{"compound": "a-SiO2 with 4.1 F atoms/nm²", "system": "etch step (*O)SiF3 + CHF3(g) → *OCHF2 + SiF4(g) (CHF3 breaking the last Si-O back bond; once the site has reacted with 2 HF), Si site with initial Si-F bond lengths of 1.56, 1.57 and 1.57 Å and Si-O of 1.60 Å, cleavage of the 1.60 Å bond, 1.45 nm² surface cell", "method": "rev-vdW-DF2//r2SCAN+rVV10", "remark": "not checked against measurements; one patch of a glass that a learned potential made; one site of one small amorphous model; the surface is metastable, as it has a lower form", "adsorption energy ΔE_ads of the unreacted species (more negative = more strongly bound) [eV]": -0.27, "reaction energy from separated reactants to separated products [eV]": -0.03, "rxn energy (sep. reactants → sep. products, best site found) [eV]": -0.16, "final-state energy relative to the separated reactants (products still adsorbed) [eV]": -0.24}